β-Si3N4(0001) with 6.0 × 10¹⁴ NH2/cm² and 6.0 × 10¹⁴ NH/cm², etch step (*N)2(*NH)TiF + HF(g) → (*N)2TiF2···*NH2 (HF adding across the Ti-N back bond (to *NH); Ti in place of the reacting Si atom), 1.50 nm² surface cell / transition-state theory on HSE06-D3(BJ)//r2SCAN+rVV10 with a ωB97M-V cluster correction (remark: r2SCAN+rVV10 missed its lab check on barriers) / log10 of the rate of crossing the barrier in s⁻¹ (from the gas at 1 Torr, per free site, 250 °C): 1.8 / log10 of the rate of crossing the barrier in s⁻¹ (from the gas at 1 Torr, per free site, 600 °C): 2.2 / log10 of the rate constant of crossing the barrier in s⁻¹ (from the adsorbed state, 25 °C): -0.3 / log10 of the rate constant of crossing the barrier in s⁻¹ (from the adsorbed state, 250 °C): 5.3 / log10 of the rate constant of crossing the barrier in s⁻¹ (from the adsorbed state, 600 °C): 8.3